First-principles data

Crystal; Case; Method; Remark; Filled Kohn-Sham level of H relative to the conduction band minimum (charge -1) [eV]
interstitial H in amorphous Sn-Zn oxide (Sn:Zn = 1:1); mean over sites; DD-PBE0; "a learned potential made the glass; leaves out levels buried in the valence band, so may be too shallow"; -2.64